Computed values

formula	space group	system	functional	remark	result
V2N	P-31m	dissolved In, rich limits set by the pure elements or spontaneous vacancies, ignoring other compounds	optB86b-vdW on r²SCAN geometries	not checked against measurements	equilibrium activation energy for diffusion by the interstitial mechanism, relative to its most stable site (V-rich limit) 5.25 eV; equilibrium activation energy for diffusion by the interstitial mechanism, relative to its most stable site (N-rich limit) 6.89 eV
single O atom inserted into amorphous W$_2$C	-	average over simulation cells, zero-point energy not included	PBEsol on rescaled r²SCAN geometries	not checked against measurements; a most stable site has a host atom moved to another place, and a lower one may have been missed; a learned potential made the glass	solution energy E$_{sol}$ at the lowest-energy site (per atom, referenced to triplet O$_2$ gas) -2.48 eV
polar Pca2₁ ZrO$_2$ with cation-site V and anion-site N fractions of 12.5% and 6.25% respectively	-	cell relaxed to zero stress, single Zr$_{28}$V$_4$O$_{60}$N$_4$ SQS, all units switched together via the tetragonal structure	r2SCAN	not checked against measurements; the polar phase is strongly distorted; a more distorted form of the stress-free polar phase is lower	energy barrier for polarization reversal 56.2 meV per formula unit; energy of the switched state relative to the initial state, with the dopant sites unchanged 35.1 meV per formula unit; spontaneous polarisation along c, taken as half the switched charge 34.2 μC/cm2
reaction Ru(EtCp)* → Ru(cyclo[C(CHCH3)CHCHCHCH])* + H* on Ru(0001)	-	-	harmonic transition-state theory on r²SCAN+rVV10//rev-vdW-DF2	the same calculation in rev-vdW-DF2 missed its lab check on barriers; an adsorbate's ring lies on the surface, and has nearly left its metal	lg(k$_{rev}$/s⁻¹) at 300 °C, site-normalised, unit coverages 5.1
second intermediate in the aqueous cleavage of the Si-Si bond of Si(OH)3-SiH2F (a cluster model of silicon) by water	-	3 further explicit waters, in pure water, associative path; at this point: with the bond broken and a new group on the center	ωB97M-V/SMD//B3LYP-D4	-	IAO partial charge of the central Si 1.95 e; leaving Si atom charge (IAO) 0.28 e
t-Te	-	F$_\text{Te}$	HSE06	an unsure finite-size correction; spin-orbit coupling matters here, and is left out; a charge may not be stable; this method missed its lab check	donor level (+/0) below E$_c$ 0.38 eV; acceptor level (0/−) below E$_c$ 0.35 eV
wurtzite ZnO	P63mc	Ga on Zn's site next to a vacancy of O, net spin 1 μB at charge +2 and 0 μB at charge +1	HISS	one charge is never the lowest (negative U); the pair isn't bound at some charges; such values missed their lab check	full width at half maximum of the emission band at 0 K for electron capture at charge +2 0.38 eV
Mo$_3$Si	Pm$\bar{3}$n	Zr$_\text{Si}$	PBEsol on r²SCAN geometries	not checked against measurements	solution energy of Zr relative to bulk Zr and bulk Si 2.78 eV
gas-phase reaction cyclo[CH2CH2CHCHCHCHCHCH] → cyclo[CCHCH2CHCHCHCHCH] + H2	-	-	r²SCAN+rVV10//PBE0-D3(BJ)	not checked against measurements; a species has a lower, rearranged form	enthalpy of reaction at 298 K 109.2 kJ/mol
parallel bilayer of GeI2 midway between AbC AbC and AbC BcA stacking	-	atomic planes listed from the bottom, A/B/C for anions and a/b/c for cations	optB86b-vdW	not checked against measurements; sensitive to the choice of valence shells	total energy referenced to the AbC AbC stacking order 18.84 meV per unit cell; interlayer distance between facing atomic planes 3.512 Å
gaseous GaH(OMe)	-	name: hydrido(methoxo)gallium	G0W0@ωB97X-D3(BJ)//ωB97X-D3(BJ)	not checked against measurements	ionisation energy of occupied level 1, counted from the highest, degenerate levels grouped 8.2 eV; ionisation energy of occupied level 2, counted from the highest, degenerate levels grouped 10.5 eV; ionisation energy of occupied level 3, counted from the highest, degenerate levels grouped 10.7 eV; ionisation energy of occupied level 4, counted from the highest, degenerate levels grouped 11.3 eV; ionisation energy of occupied level 5, counted from the highest, degenerate levels grouped 12.5 eV; ionisation energy of occupied level 6, counted from the highest, degenerate levels grouped 13.3 eV
initially bare α-Al2O3(1-102), after replacing 0.8 O per nm² by S	-	1.22 nm² slab cell	r²SCAN+rVV10	-	valence band edge of the top half of the slab, referenced to the vacuum level -5.92 eV; CBM of the slab's upper half vs. vacuum -1.94 eV